| Formula | Space group | Functional | Bulk elastic modulus [GPa] |
|---|---|---|---|
| Hf2ZrVN4 | P3m1 | GGA-PBEsol | 278 |
| CaPr2S3 | P-3m1 | PET-OMat-S (machine-learned potential) | 69 |
| TiSnS$_{3}$Se | C2/m | GGA-PBEsol | 40 |
| Al$_{2}$GaPO$_{7}$ | Cm | GGA-PBEsol | 172 |
| Ga2TeSSe | Cc | PET-OMat-S (machine-learned potential) | 23 |
| GeSbSe3 | R-3 | SevenNet-0+D3(BJ) (machine-learned potential) | 22 |
| CaSb2S4 | R-3m | rev-vdW-DF2 | 38 |
| In$_{3}$Al$_{2}$P$_{3}$N$_{2}$ | R3m | GGA-PBEsol | 89 |
| TaZnNi | P6$_{3}$/mmc | HSE | 192 |
| YRu | Pm$\bar{3}$m | GGA-PBEsol | 124 |
| IrRhScSi2 | I-4m2, no. 119 | HSE | 193 |
| Sn$_{2}$TeSe$_{4}$S$_{2}$ | C2 | HSE06+D3(BJ) | 38 |
| MgY$_{3}$N | Pm$\bar{3}$m | optB86b-vdW | 76 |
| ordered AlAs$_{0.5}$Sb$_{0.5}$ | R3m | PET-OMat-S (machine-learned potential) | 56 |
| IrAgCu$_{2}$Al$_{4}$ | Cmm2 | GGA-PBEsol | 150 |
| MoAl | Fd$\bar{3}$m | r²SCAN | 197 |
| Cd2Pt3Si | R-3m | SevenNet-0 (machine-learned potential) | 156 |
| Pd$_{2}$CuAl$_{3}$ | P$\bar{3}$m1 | PET-OMat-S (machine-learned potential) | 138 |
| RbRhS$_{2}$ | R3m | GGA-PBEsol | 71 |
| BaAu$_{2}$SiTe$_{3}$Se | P1 | GGA-PBEsol | 27 |
| WMoRuCu | Pmm2 | GGA-PBEsol | 279 |
| ordered ZrSe$_{0.25}$S$_{0.75}$ | I4mm | HSE | 109 |
| LaInS2 | P63/mmc | MACE-MPA-0 (machine-learned potential) | 29 |
| YMoC$_{2}$ | P6$_{3}$/mmc | PET-MAD-S 1.6 (machine-learned potential) | 212 |